Simulation summary

Formula & Symmetry & System & Theory & Remark & Result \\
\hline
Ru(C2H5)Cl(CO)3 adsorbed on Al-terminated RuAl(100) & - & - & RPBE//rev-vdW-DF2 & the same calculation in rev-vdW-DF2 missed its lab check; some starts fell apart, so it may be short-lived & energy of formation from Ru(s), CH4(g), H2O(g), HCl(g) and H2(g) 6.00 eV \\
Al(CH3CH(CH2)CH3)(dmap) adsorbed on Al-terminated θ-CuAl2(001) & - & dmap: 1-dimethylamino-2-propoxide & optB88-vdW//rev-vdW-DF2 & the same calculation in rev-vdW-DF2 missed its lab check & energy of formation from Al(s), CH4(g), H2O(g), NH3(g) and H2(g) 3.59 eV \\
interstitial O in amorphous In-Ga-Zn oxide (In:Ga:Zn = 1:1:4) & - & mean over sites, Fermi level at the conduction band minimum, against ½O2 & HISS & a learned potential made the glass; not checked against measurements, and a related check on crystals missed & E^f (q = 0) 0.85 eV; E^f (q = -2) -2.04 eV \\
MeCp adsorbed on Si-terminated ZrSi2(021) (axes c < a < b) & - & - & rev-vdW-DF2 & this method missed its lab check & formation energy with CH4(g) and H2(g) as reference states 5.39 eV \\
CFO/Cu(111) adsorption system & - & - & rev-vdW-DF2 & this method missed its lab check & formation energy referenced to gas-phase H2O, CH4, HF and H2 2.42 eV \\
Si(CH3)(OC(CF3)(CHC(CF3)(O))) on Ir(111) & - & - & r²SCAN+rVV10//rev-vdW-DF2 & the same calculation in rev-vdW-DF2 missed its lab check & formation energy with gas-phase CH4, SiH4, H2O, HF and H2 molecules as reference 6.19 eV \\
interstitial N2 in amorphous In-Ga-O (In:Ga = 2:1) & - & mean for sites next to voids, Fermi energy at the conduction band edge, with respect to gaseous N2 & HSE06 (relaxed in HSE06) & a learned potential made the glass; not checked against measurements; without dispersion & E^f (q = 0) 1.87 eV \\
N on O's site in amorphous InGaZnO4 & - & at an O site originally bonded to Zn at 1.97 Å, Ga at 2.01 Å, In at 2.11 Å, In at 2.54 Å, Fermi level at the conduction band minimum, against ½N2 and ½O2 & HSE06 & a learned potential made the glass; not checked against measurements, and a related check on crystals missed; a single hole may be bound too weakly; one site in one model & E^f (q = 0) 4.82 eV \\
near-interfacial nitrogen vacancy in the Si3N4/Si(001) system & - & 0.3 Å into the amorphous Si3N4 from interface 1, site bonded to 3 Si, E_F at the VBM of Si, vs. N2 molecules & HSE06 & one site in one model; a nearby site is lower; a lower state of another sort isn't counted; not checked against measurements & defect formation energy E_f for q = +1 3.04 eV \\
self-trapped holes (a peroxide at charge +2) in amorphous In-Ga-Zn oxide (In:Ga:Zn = 3:1:2) & - & on atoms within a few Å of an O site at the top of the valence band, originally bonded to Zn at 1.95 Å, Zn at 2.00 Å, In at 2.08 Å, Zn at 2.39 Å, Fermi level at the conduction band minimum, against the perfect film & DD-PBE0 & a learned potential made the glass; not checked against measurements, and a related check on crystals missed; one site in one model & E^f (q = +2) 2.65 eV \\
NH2 on acac-precovered Rh(111) (1.3 acac/nm²) & - & 1.57 nm² cell, acac: acetylacetonate & r²SCAN+rVV10//rev-vdW-DF2 & the same calculation in rev-vdW-DF2 missed its lab check on clean surfaces; the slab's lower magnetic state isn't used & formation energy with NH3(g) and H2(g) as reference states -0.60 eV \\
N on O's site in amorphous In-Ga-Zn oxide (In:Ga:Zn = 5:1:3) & - & at an O site originally bonded to Ga at 1.79 Å, Zn at 1.88 Å, In at 2.10 Å, Fermi level at the conduction band minimum, against ½N2 and ½O2 & r2SCAN & a learned potential made the glass; not checked against measurements, and a related check on crystals missed; a single hole may be bound too weakly; one site in one model & E^f (q = 0) 4.66 eV \\
nitrogen substituting for oxygen in amorphous indium gallium zinc oxide (In:Ga:Zn = 10:1:1) & - & O site, originally CN = 3 with r(O–In) = 2.01, 2.12, 2.14 Å, E_C − E_F = 0, w.r.t. ½N2 and ½O2 & r2SCAN & a learned potential made the glass; not checked against measurements, and a related check on crystals missed; one site in one model & E^f (q = +1) 5.14 eV; E^f (q = -1) 4.63 eV \\
SiH3SiH2 adsorbed on Co/Si-terminated CoSi(100) precovered with 12.8 Si per nm² & - & 1.17 nm² cell & RPBE//rev-vdW-DF2 & the same calculation in rev-vdW-DF2 missed its lab check on clean surfaces & formation energy with SiH4(g) and H2(g) as reference states -0.07 eV; ΔE_ads relative to the clean surface (positive = weaker adsorption) 1.44 eV \\
CH3NH/W(110) adsorption system & - & - & optB88-vdW//rev-vdW-DF2 & the same calculation in rev-vdW-DF2 missed its lab check & E_f [CH4(g)/NH3(g)/H2(g) reference] -0.48 eV \\
O interstitial in 2:1:1 (In:Ga:Zn) amorphous In-Ga-Zn oxide & - & site that forms a peroxide in charge state 0, with one O bonded to Ga at 2.01 Å and In at 2.18 Å and the other to In at 2.20, 2.21 and 2.60 Å, E_F at the CBM, relative to ½O2 & r2SCAN & a learned potential made the glass; not checked against measurements, and a related check on crystals missed; a single hole may be bound too weakly; one site in one model & E^f (q = -1) 0.40 eV \\
adsorbed Si(CH3)2(N(C(CH3)(NCH3))(CH3)) on the Ni(111) surface & - & - & optB88-vdW//rev-vdW-DF2 & the same calculation in rev-vdW-DF2 missed its lab check & formation energy referenced to gas-phase CH4, NH3, SiH4 and H2 2.22 eV \\
F on O's site in amorphous Ga-Zn oxide (Ga:Zn = 1:2) & - & at an O site originally bonded to Zn at 1.90 Å, Zn at 1.92 Å, Zn at 1.95 Å, Zn at 2.04 Å, Fermi level at the conduction band minimum, against ½F2 and ½O2 & r2SCAN & a learned potential made the glass; not checked against measurements; one site in one model; the ion has left its site, so it's more like an interstitial near a neutral vacancy & E^f (q = -1) 0.26 eV \\
NbC & Fm-3m & neutral C vacancy, rich limits set by the pure elements or spontaneous vacancies, ignoring other compounds & optB86b-vdW on r²SCAN geometries & not checked against measurements & Nb-rich formation energy 0.00 eV; C-rich formation energy 0.12 eV \\
CH3N adsorbed on Co/Si-terminated CoSi2(110) & - & - & RPBE//rev-vdW-DF2 & the same calculation in rev-vdW-DF2 missed its lab check & E_f [CH4(g)/NH3(g)/H2(g) reference] 0.78 eV \\
CH2CCH/Mo(110) adsorption system & - & - & rev-vdW-DF2 & this method missed its lab check & formation energy with CH4(g) and H2(g) as reference states 1.63 eV \\
CH3CH2C adsorbed on Si-terminated TaSi2(10-12) & - & - & optB88-vdW//rev-vdW-DF2 & the same calculation in rev-vdW-DF2 missed its lab check & formation energy with CH4(g) and H2(g) as reference states 1.79 eV \\
fluorine substituting for oxygen in amorphous indium gallium zinc oxide (In:Ga:Zn = 3:2:1) & - & E_F at CBM, vs. ½F2 and ½O2, original O-site coordination: 1 Ga (2.00 Å) + 3 In (2.15, 2.17, 2.23 Å) & HSE06 & a learned potential made the glass; not checked against measurements; one site in one model; includes a lasting rearrangement of the glass & E^f (q = -1) 0.27 eV \\
SiF(CH3)2 adsorbed on Pt(111) & - & - & optB88-vdW//rev-vdW-DF2 & the same calculation in rev-vdW-DF2 missed its lab check & formation energy referenced to gas-phase CH4, SiH4, HF and H2 -2.50 eV \\
Ir(cyclo[CCHCHCHCH])(C2H4)2 adsorbed on Si-terminated IrSi(011) (axes b < a < c) & - & - & optB88-vdW//rev-vdW-DF2 & the same calculation in rev-vdW-DF2 missed its lab check & formation energy referenced to solid Ir and gas-phase CH4 and H2 8.55 eV \\
an O vacancy near the interface of amorphous Al2O3 on amorphous InGaZn4O7 & - & 3.8 Å into the amorphous InGaZn4O7 from interface 2, at a site bonded to 1 Ga + 1 In + 1 Zn, Fermi level at the VBM of amorphous InGaZn4O7, against O2 molecules & r2SCAN & one site in one model; not checked against measurements & defect formation energy E_f for q = +1 3.48 eV; defect formation energy E_f for q = 0 4.10 eV \\
atomic Si adsorbed on Si-terminated C54-TiSi2(111) precovered with 8.8 Si per nm² & - & in-plane cell area 1.36 nm² & r²SCAN+rVV10//rev-vdW-DF2 & the same calculation in rev-vdW-DF2 missed its lab check on clean surfaces & formation energy with SiH4(g) and H2(g) as reference states 0.58 eV \\
amorphous indium zinc oxide (In:Zn = 1:3 in atomic ratio) with interstitial oxygen & - & at a site where it rests at charge 0 as a peroxide ion, with O bonded to Zn at 1.94 Å, In at 2.17 Å, and O bonded to Zn at 1.98 Å, In at 2.24 Å, In at 2.63 Å, Fermi level at the conduction band minimum, against ½O2 & HISS & a learned potential made the glass; not checked against measurements, and a related check on crystals missed; one site in one model & E^f (q = 0) 0.80 eV \\
CH3C(C)CH adsorbed on the Al-terminated (110) surface of γ-TiAl & - & - & RPBE//rev-vdW-DF2 & the same calculation in rev-vdW-DF2 missed its lab check & formation energy with CH4(g) and H2(g) as reference states 4.93 eV \\
SiIOC(CH3)(CHC(CH3)(O)) adsorbed on Ni/Si-terminated NiSi(111) & - & - & rev-vdW-DF2 & this method missed its lab check & formation energy with gas-phase CH4, H2O, SiH4, HI and H2 molecules as reference 1.70 eV \\
fluorine substituting for oxygen in amorphous indium gallium zinc oxide (In:Ga:Zn = 1:3:2) & - & for E_F at the conduction band minimum and ½F2 and ½O2 reservoirs, at the oxygen site formerly bound to gallium at 1.82 and 1.88 Å and zinc at 1.94 Å & HSE06 (relaxed in HSE06) & a learned potential made the glass; not checked against measurements; one site in one model; the ion has left its site, so it's more like an interstitial near a neutral vacancy & E^f (q = -1) 0.20 eV \\
amorphous gallium zinc oxide (Ga:Zn = 1:5 in atomic ratio) with interstitial fluorine & - & fluoride site at q = -1, F–Zn bond lengths 2.01, 2.09 and 2.14 Å, E_F at the CBM, referenced to ½F2 & HSE06 (relaxed in HSE06) & a learned potential made the glass; not checked against measurements; one site in one model & E^f (q = -1) -3.37 eV \\